silicon vacancy (V_Si) in the vicinity of the Si(111)-SiO$_{2}$ interface, 1.5 Å into the Si from interface 2, at a site bonded to 4 Si by r²SCAN (remark: one site in one model; one charge is only metastable; a nearby site is lower; a lower state of another sort isn't counted; includes a wider rearrangement of the stack; the carrier is trapped on other atoms nearby; the same calculation in HSE06 missed its lab check) -> transition level above valence band of Si (-1/-2) 1.41 eV